| Formula | Space group | Method | Remark | Formation energy [eV per atom] | measured |
|---|---|---|---|---|---|
| TaPt3 | P21/m, monoclinic | OFR2 | - | -0.7 | - |
| chalcopyrite CdSiAs2 | I-42d, tetragonal | GGA-PBE | - | -0.1 | formation enthalpy = -74.5 kJ/mol |
| Ag3VO4 | C2/c, monoclinic | GGA-PBE | - | -1.1 | - |
| 3R-CuFeO2 | - | revTPSS | - | -0.9 | formation enthalpy = -127.3 kcal/mol (single crystal, 298 K) |
| TlAgSe2 | P-31m, trigonal | HSEsol | - | 0.1 | - |
| chalcopyrite ZnSiP2 | I-42d | OFR2 | - | -0.4 | formation enthalpy = -123.9 kJ/mol |
| Pt2B | P63/mmc, hexagonal | HSEsol | - | -0.3 | - |
| orthorhombic PdS2 | - | RPBE | it relaxed far from the starting structure | -0.3 | formation enthalpy = -81.2 kJ/mol (298 K) |